(11-1) K3DyAs2S8 surface (C2/c), terminated by a half layer of K over K and S, from the bulk band edges
functional: r2SCAN+rVV10
remark: 4f levels left out
ionization potential: 4.47 eV

(20-1) Al4GeO8 surface (C2/m), terminated by O over Al, from the bulk band edges
functional: HSE06
ionization potential: 10.25 eV